Task: estimate the r²SCAN+rVV10 result for Sc₂GaTe [Cmcm, orthorhombic].
Answer: net moment 0.0 μB/atom

Task: estimate the GGA-PBEsol result for LaZn3Si [I4mm].
Answer: net moment 0.0 μB/atom

Task: estimate the r²SCAN+U result for Cu₂₃PdO₂₄ [P1̄, triclinic].
Answer: net moment 0.1 μB/atom

Task: estimate the r²SCAN result for Hf₁₂ZrN₇ [R3̄, rhombohedral].
Answer: net moment 0.0 μB/atom